Computed values

According to rev-vdW-DF2, atomic F on the Si/Ti-terminated C54-TiSi2(131) surface (axes a < b < c, the most weakly bound atom of an adsorbed layer of 9.5 F atoms/nm² (7 per cell), with the others left on the surface, most stable site) (remark: metastable, as a structure with a displaced host atom lies lower) has a height of F above the clean surface's top atoms of 1.60 Å, a distance from F to the nearest Si of 1.64 Å, a distance from F to the nearest other F of the layer of 2.56 Å and a Bader charge of F of -0.82 e.